Calculated properties

compound & space group & system & functional & remark & result \\
\hline
fcc elemental rhodium & - & Co-vacancy complex, most stable configuration on the diffusion path & GGA-PBEsol & this method missed its lab check & lowest principal value of the elastic dipole (positive if it expands the crystal) -13.9 eV; middle principal value of the elastic dipole (positive if it expands the crystal) -13.4 eV; highest principal value of the elastic dipole (positive if it expands the crystal) -12.2 eV \\
HfZrO4 & Pc & Fe on Hf's site, an ordered alloy, in its lowest form at each charge & r²SCAN & the supercell may bias an open shell's anisotropy; not checked against measurements & lowest principal value of the elastic dipole (positive if it expands the crystal) (charge -1, Fermi level at the valence band top) -2.8 eV; middle principal value of the elastic dipole (positive if it expands the crystal) (charge -1, Fermi level at the valence band top) -1.6 eV; highest principal value of the elastic dipole (positive if it expands the crystal) (charge -1, Fermi level at the valence band top) 1.7 eV \\
InGaZnO4 & P2/m & Os on Ga's site, with its cations ordered, in its lowest form at each charge & r²SCAN & the spin is unsure; not checked against measurements & lowest principal value of the elastic dipole (positive if it expands the crystal) (charge +1, Fermi level at the valence band top) 5.7 eV; middle principal value of the elastic dipole (positive if it expands the crystal) (charge +1, Fermi level at the valence band top) 5.8 eV; highest principal value of the elastic dipole (positive if it expands the crystal) (charge +1, Fermi level at the valence band top) 10.4 eV \\
alpha-Al2O3 & R-3c & interstitial S, in the lowest form on its migration path & HSE & a rival form or path lies close; not checked against measurements & lowest principal value of the elastic dipole (positive if it expands the crystal) (charge +2, Fermi level at the valence band top) 25.7 eV; middle principal value of the elastic dipole (positive if it expands the crystal) (charge +2, Fermi level at the valence band top) 25.7 eV; highest principal value of the elastic dipole (positive if it expands the crystal) (charge +2, Fermi level at the valence band top) 43.6 eV \\
4H-carborundum & - & Au in an interstitial position, most favourable atomic arrangement for each defect charge & HSE & not checked against measurements & lowest principal value of the elastic dipole (positive if it expands the crystal) (charge +2, Fermi level at the valence band top) 20.2 eV; middle principal value of the elastic dipole (positive if it expands the crystal) (charge +2, Fermi level at the valence band top) 26.3 eV; highest principal value of the elastic dipole (positive if it expands the crystal) (charge +2, Fermi level at the valence band top) 27.9 eV \\
m-hafnium(IV) oxide & - & Si-on-Hf substitution neighboring a F-on-O substitution, most favourable atomic arrangement for each defect charge & r²SCAN & not checked against measurements & lowest principal value of the elastic dipole (positive if it expands the crystal) (charge -1, Fermi level at the valence band top) 5.1 eV; middle principal value of the elastic dipole (positive if it expands the crystal) (charge -1, Fermi level at the valence band top) 10.5 eV; highest principal value of the elastic dipole (positive if it expands the crystal) (charge -1, Fermi level at the valence band top) 14.9 eV \\
zinc-blende boron nitride & - & H in an interstitial position neighboring the N vacancy, most favourable atomic arrangement for each defect charge & DD-r2SCAN & not checked against measurements & lowest principal value of the elastic dipole (positive if it expands the crystal) (charge 0) -7.0 eV; middle principal value of the elastic dipole (positive if it expands the crystal) (charge 0) -7.0 eV; highest principal value of the elastic dipole (positive if it expands the crystal) (charge 0) 25.4 eV \\
anatase titanium(IV) oxide & - & N-on-O substitution neighboring a N-on-O substitution, most favourable atomic arrangement for each defect charge & HSE & the pair may not be bound; not checked against measurements & lowest principal value of the elastic dipole (positive if it expands the crystal) (charge -2, Fermi level at the valence band top) 1.7 eV; middle principal value of the elastic dipole (positive if it expands the crystal) (charge -2, Fermi level at the valence band top) 10.1 eV; highest principal value of the elastic dipole (positive if it expands the crystal) (charge -2, Fermi level at the valence band top) 10.3 eV \\
alpha-gallium mononitride & - & Ta-on-Ga substitution, most favourable atomic arrangement for each defect charge & DD-r2SCAN & not checked against measurements & lowest principal value of the elastic dipole (positive if it expands the crystal) (charge +2, Fermi level at the valence band top) 2.6 eV; middle principal value of the elastic dipole (positive if it expands the crystal) (charge +2, Fermi level at the valence band top) 11.7 eV; highest principal value of the elastic dipole (positive if it expands the crystal) (charge +2, Fermi level at the valence band top) 11.7 eV \\
hcp Ru & P63/mmc & Cr on Ru's site next to a vacancy of Ru, in the lowest form on its migration path & RPBE & a rival form or path lies close; the same calculation in PBEsol missed its lab check & lowest principal value of the elastic dipole (positive if it expands the crystal) -11.2 eV; middle principal value of the elastic dipole (positive if it expands the crystal) -10.6 eV; highest principal value of the elastic dipole (positive if it expands the crystal) -10.6 eV \\
germanium-I & - & H in an interstitial position neighboring As at a substitutional site, most favourable atomic arrangement for each defect charge & r²SCAN & - & lowest principal value of the elastic dipole (positive if it expands the crystal) (charge 0) 1.8 eV; middle principal value of the elastic dipole (positive if it expands the crystal) (charge 0) 1.8 eV; highest principal value of the elastic dipole (positive if it expands the crystal) (charge 0) 5.7 eV \\
diamond cubic elemental silicon & Fd-3m, No. 227 & N in an interstitial position neighboring C in an interstitial position, most favourable atomic arrangement for each defect charge & r²SCAN & - & lowest principal value of the elastic dipole (positive if it expands the crystal) (charge 0) -0.5 eV; middle principal value of the elastic dipole (positive if it expands the crystal) (charge 0) 6.2 eV; highest principal value of the elastic dipole (positive if it expands the crystal) (charge 0) 24.6 eV \\
C54 titanium disilicide & - & Si vacancy neighboring an As-on-Si substitution, most stable configuration on the diffusion path & r²SCAN & a rival form or path lies close; not checked against measurements & lowest principal value of the elastic dipole (positive if it expands the crystal) -0.8 eV; middle principal value of the elastic dipole (positive if it expands the crystal) 1.4 eV; highest principal value of the elastic dipole (positive if it expands the crystal) 3.4 eV \\
ZrSiO4 & I41/amd & interstitial H, in its lowest form at each charge & HSE & not checked against measurements & lowest principal value of the elastic dipole (positive if it expands the crystal) (charge -1, Fermi level at the valence band top) -2.6 eV; middle principal value of the elastic dipole (positive if it expands the crystal) (charge -1, Fermi level at the valence band top) 4.4 eV; highest principal value of the elastic dipole (positive if it expands the crystal) (charge -1, Fermi level at the valence band top) 13.4 eV \\
zinc-blende Si0.5Ge0.5 & F-43m, No. 216 & Sb-on-Si substitution neighboring a P-on-Ge substitution, atomically ordered alloy, global-minimum geometry for each charge state q & r²SCAN & not checked against measurements & lowest principal value of the elastic dipole (positive if it expands the crystal) (charge 0) 1.5 eV; middle principal value of the elastic dipole (positive if it expands the crystal) (charge 0) 1.5 eV; highest principal value of the elastic dipole (positive if it expands the crystal) (charge 0) 12.3 eV \\
alpha-quartz silicon(IV) oxide & - & Ir in an interstitial position, most favourable atomic arrangement for each defect charge & DD-r2SCAN & the supercell may bias an open shell's anisotropy; not checked against measurements & lowest principal value of the elastic dipole (positive if it expands the crystal) (charge 0) 0.8 eV; middle principal value of the elastic dipole (positive if it expands the crystal) (charge 0) 2.8 eV; highest principal value of the elastic dipole (positive if it expands the crystal) (charge 0) 16.3 eV \\
rock-salt titanium(III) nitride & Fm-3m, No. 225 & Ti vacancy neighboring a Pd-on-Ti substitution, most stable configuration on the diffusion path & GGA-PBEsol & a rival form or path lies close; not checked against measurements & lowest principal value of the elastic dipole (positive if it expands the crystal) 1.7 eV; middle principal value of the elastic dipole (positive if it expands the crystal) 6.0 eV; highest principal value of the elastic dipole (positive if it expands the crystal) 6.4 eV \\
zincite (zinc monoxide) & - & Zn interstitial, most favourable atomic arrangement for each defect charge & DD-r2SCAN & not checked against measurements & lowest principal value of the elastic dipole (positive if it expands the crystal) (charge +2, Fermi level at the valence band top) 9.7 eV; middle principal value of the elastic dipole (positive if it expands the crystal) (charge +2, Fermi level at the valence band top) 14.5 eV; highest principal value of the elastic dipole (positive if it expands the crystal) (charge +2, Fermi level at the valence band top) 14.5 eV \\
rutile SnO2 & P42/mnm & W on Sn's site, in its lowest form at each charge & r²SCAN & not checked against measurements & lowest principal value of the elastic dipole (positive if it expands the crystal) (charge +2, Fermi level at the valence band top) -10.3 eV; middle principal value of the elastic dipole (positive if it expands the crystal) (charge +2, Fermi level at the valence band top) -5.7 eV; highest principal value of the elastic dipole (positive if it expands the crystal) (charge +2, Fermi level at the valence band top) 0.3 eV \\
beta-trisilicon tetranitride & - & Y-on-Si substitution, most favourable atomic arrangement for each defect charge & HSE & not checked against measurements & lowest principal value of the elastic dipole (positive if it expands the crystal) (charge -1, Fermi level at the valence band top) 20.2 eV; middle principal value of the elastic dipole (positive if it expands the crystal) (charge -1, Fermi level at the valence band top) 29.9 eV; highest principal value of the elastic dipole (positive if it expands the crystal) (charge -1, Fermi level at the valence band top) 33.9 eV \\
monoclinic zirconium(IV) oxide & P2_1/c, No. 14 & F in an interstitial position neighboring a F-on-O substitution, most favourable atomic arrangement for each defect charge & DD-r2SCAN & the supercell may bias an open shell's anisotropy; not checked against measurements & lowest principal value of the elastic dipole (positive if it expands the crystal) (charge -1, Fermi level at the valence band top) 1.2 eV; middle principal value of the elastic dipole (positive if it expands the crystal) (charge -1, Fermi level at the valence band top) 3.2 eV; highest principal value of the elastic dipole (positive if it expands the crystal) (charge -1, Fermi level at the valence band top) 6.6 eV \\
rutile germanium(IV) oxide & - & O vacancy neighboring a F-on-O substitution, most stable configuration on the diffusion path & HSE & the pair may not be bound; a rival form or path lies close; not checked against measurements & lowest principal value of the elastic dipole (positive if it expands the crystal) (charge +3, Fermi level at the valence band top) -6.8 eV; middle principal value of the elastic dipole (positive if it expands the crystal) (charge +3, Fermi level at the valence band top) 11.5 eV; highest principal value of the elastic dipole (positive if it expands the crystal) (charge +3, Fermi level at the valence band top) 26.8 eV \\
cubic Sc2O3 & Ia-3 & interstitial F, in the lowest form on its migration path & r²SCAN & not checked against measurements & lowest principal value of the elastic dipole (positive if it expands the crystal) (charge -1, Fermi level at the valence band top) 4.9 eV; middle principal value of the elastic dipole (positive if it expands the crystal) (charge -1, Fermi level at the valence band top) 8.8 eV; highest principal value of the elastic dipole (positive if it expands the crystal) (charge -1, Fermi level at the valence band top) 8.8 eV \\
theta-copper dialuminide & - & Pt-on-Cu substitution & RPBE & not checked against measurements & lowest principal value of the elastic dipole (positive if it expands the crystal) 2.4 eV; middle principal value of the elastic dipole (positive if it expands the crystal) 2.4 eV; highest principal value of the elastic dipole (positive if it expands the crystal) 3.8 eV \\